Computed values

The point defect N$_{\mathrm{O}}$ in cubic In$_{2}$O$_{3}$ (spin state with total moment 1 μB for defect charge +2 and 0 μB for defect charge +1) was studied in HSE06 + one-dimensional multiphonon theory (remark: one charge is never the lowest (negative U); the host also self-traps holes; the repulsion is overstated; depends on where the coupling is taken; such values missed their lab check badly, and real capture can be far faster), where its direct multiphonon capture cross-section at 300 K (hole capture at charge +1) equals 4e-21 cm², its direct multiphonon capture cross-section at 150 K (hole capture at charge +1) equals 7.1e-23 cm², its direct multiphonon capture cross-section at 450 K (hole capture at charge +1) equals 2.6e-20 cm², its direct multiphonon capture coefficient at 300 K (hole capture at charge +1) equals 2.1e-14 cm³/s and its activation energy of the capture cross-section near 300 K (hole capture at charge +1) equals 0.13 eV.
Within ωB97M-V/SMD//B3LYP-D4, the aqueous-phase HF plus H$_{3}$O⁺ step cleaving the Ge-Ge bond of GeH(GeH$_{3}$)$_{2}$-GeH$_{3}$ (cluster representation of germanium) (3 extra explicit H2O, preassociated etchant at 1 mol/L, alternative to the lowest path found, direct route, no adduct) (remark: this method missed its lab check; a structure keeps a stray imaginary mode; ωB97M-V's barriers for Ge and SiGe are far above those from measured etch rates) is found to have a Gibbs energy barrier at 25 °C (largest rise from the reactants or any minimum reached first) of 185.6 kJ/mol.
The (Sn$_{\mathrm{Si}}$–Sn$_{\mathrm{Si}}$) defect complex in alpha-quartz O$_{2}$Si (P3$_{2}$21, No. 154) (charge -1, spin 1/2, about C1 symmetry, nucleus: O with 1 Si at 1.60 Å and 1 Sn at 1.97 Å, 3.86 Å from the atom with the most spin) was studied in r2SCAN on HSE06 geometries (remark: a lower, rearranged state exists; in a test radical the isotropic part was over 25% off the all-electron value), where its isotropic ¹⁷O hyperfine coupling a equals -79.2 MHz and its axial ¹⁷O hyperfine coupling b (A∥ = a + 2b) equals -15.1 MHz.
HCOOH(a) → HCO(a) + OH(a) on oxygen-precovered ruthenium (10$\bar{1}$5) at 8.9 O nm⁻² (1.35 nm² surface supercell) was studied in RPBE//rev-vdW-DF2 (remark: the barrier may be too high, as the path starts above the reactants' lowest state; the layer rearranges into a higher form than its reference, and a lower one may exist; the search may have missed a lower arrangement of the layer; any barrier to entering the layer is left out), where its energy of the transition state relative to the gas-phase reactant equals 1.34 eV.
Within DFT-PBEsol, one Pt adatom on the Ir(111) surface biaxially compressed by 1.5% (remark: the same calculation in r2SCAN+rVV10 missed its lab check on metal adatoms) is found to have an adsorption energy from the free atom (negative if bound) of -5.358 eV.
Within HISS, the point defect Ti$_{\mathrm{La}}$ in hexagonal La$_{2}$O$_{3}$ (P$\bar{3}$m1, No. 164) (net magnetization 1 μB (q = 0), 0 μB (q = -1), metastable geometry for q = 0) (remark: the spin is unsure; a lower electronic state was found; one vibration describes it poorly; the host also self-traps holes; such values missed their lab check) is found to have an emission width at 0 K (hole capture at charge -1) of 0.38 eV.
Within transition-state theory on RPBE//r2SCAN+rVV10, the ligand transfer F* + CCl4 → Cl* + CFCl3, which hands Cl to the added Al atom (originally bonded to 5 F) on α-AlF$_{3}$(01$\bar{1}$2) + 1 AlF$_{3}$ (surface unit cell of 1.92 nm²) (remark: r2SCAN+rVV10 missed its lab check on barriers; a higher saddle may lie on the way; the barrier may be largely the molecule's release from another site; the products lie above the transition state) is found to have a log10 of the rate of crossing the barrier in s⁻¹ (from the gas at 1 Torr, per free site, 150 °C) of -12.7, a log10 of the rate of crossing the barrier in s⁻¹ (from the gas at 1 Torr, per free site, 250 °C) of -9.9 and a log10 of the rate of crossing the barrier in s⁻¹ (from the gas at 1 Torr, per free site, 350 °C) of -7.9.
Within hybrid DFT (HSE06), near-interfacial O_i defect in an a-Al$_{2}$O$_{3}$/a-SiO$_{2}$ stack (d = 0.9 Å from interface 2 into a-Al$_{2}$O$_{3}$, bonding: 4 Al (q = +2), 4 Al (q = -2)) (remark: one site in one model; a metastable level; the defect moves or rebonds away from this site; a charge may be bound only by the small cell; this method missed its lab check) is found to have a vertical level above valence band of amorphous Al2O3 (charge -1 to -2) of 3.09 eV, a relaxation energy after the vertical transition (charge -1 to -2) of 1.95 eV and a mass-weighted displacement ΔQ between the charge states (-1/-2) of 3.2 amu^½ Å.
The bound P–vacancy pair, with the vacancy on the Ti site, in SiTi (Pnma, No. 62) was studied in PBEsol on rescaled r2SCAN geometries (remark: not checked against measurements), where its log10 of the vacancies per host atom needed to trap half of the P (100 °C) equals -40.3, its log10 of the vacancies per host atom needed to trap half of the P (400 °C) equals -22.5 and its log10 of the vacancies per host atom needed to trap half of the P (800 °C) equals -14.3.
interstitial-type H defect near the interface of an orthorhombic HfO$_{2}$(100) layer on non-crystalline SiO$_{2}$ (4.0 Å into the orthorhombic HfO2 from interface 2, bonded to 1 O at charge +1, bonded to 3 Hf at charge -1, Fermi level at the VBM of orthorhombic HfO2, against H2 molecules) was studied in HISS (remark: one site in one model; the H stays a proton, with its electrons on the stack's own atoms; not checked against measurements), where its formation energy (charge 0) equals 2.60 eV.
The nearest metal to an H on metal at interstitial H (charge -1) in a-Ga-Zn-O (cation ratio Ga:Zn = 1:2) was studied in HSE06 ΔSCF on r2SCAN geometries (remark: not checked against measurements; a learned potential made the glass; some sites include a lasting rearrangement of the glass; most sites probably have a lower form), where its scatter (1σ) of the core-level Ga 2p binding-energy shift (over 7 sites where that is Ga) equals 0.22 eV and its scatter (1σ) of the core-level Zn 2p binding-energy shift (over 22 sites where that is Zn) equals 0.27 eV.
The 36 Ga atoms in amorphous In-Ga oxide (In:Ga = 1:1) (defect-free, quenched sample 5) was studied in DFT (r2SCAN) (remark: not checked against measurements; a learned potential made the glass), where its standard deviation over atoms of the initial-state Ga 1s shift equals 0.24 eV, its lowest initial-state Ga 1s binding-energy shift (relative to their mean) equals -0.46 eV and its highest initial-state Ga 1s binding-energy shift (relative to their mean) equals 0.43 eV.
Within DFT (r2SCAN), a PKA on the N sublattice of N$_{2}$OSi$_{2}$ (sinoite-type, a > b > c, coordinated by 3 Si, 200-atom cell, T = 0 K, initial velocity ~3° from directly away from one bonded atom, 60° from a bond vector toward a neighbor, 14° to c, aimed to miss the N atom 2.5 Å ahead by 1.1 Å, one run at a recoil energy of 15.7 eV) (remark: not checked against measurements) is found to have a potential energy over the perfect crystal's (at the trajectory's highest frame) of 12.64 eV.
Within HSE06 (partly with r2SCAN force constants) + T-matrix and Boltzmann transport, the point defect Co$_{\mathrm{Zn}}$ in wurtzite OZn (P6$_{3}$mc, No. 186) (orientation-averaged, defect charge +1, spin moment 4 μ$_{B}$, concentration 1·10²⁰ cm⁻³, neglecting scattering by free electrons and holes) (remark: the same calculation in r2SCAN missed its lab check on dopants that give free carriers; the defect's scattering is probably a little low; leaves out scattering by the defect's spin or reorientation; the change in the bonds probably reaches beyond the atoms calculated) is found to have a reduction of the lattice thermal conductivity at 300 K of 9.2 % and an added thermal resistivity at 300 K of 1.9 m K/kW.
Within r2SCAN+rVV10, the band of the In-O stretch of O bonded to Al, Ga and In (mixed with the bend of OH bonded to Al and In; one mode per cell) at the reacting site before the step O-H* + O-AlMe2* → (O)2AlMe* + CH4 (earlier: AlMe3 monomer binds at O-H and loses Me as CH4) on amorphous InGaZnO$_{4}$ with a surface OH density of 6.9 nm⁻² (1.2 nm² supercell) (remark: one small patch, and a learned potential made the glass; noisy force constants; less sure, as it couples to atoms that were held) is found to have a share of the named motion in the band of 19 %.
Within RPBE, Bi/Rh(100) (single adatom) (remark: the same calculation in r2SCAN+rVV10 missed its lab check on metal adatoms) is found to have an adsorption energy from the free atom (negative if bound) of -4.195 eV.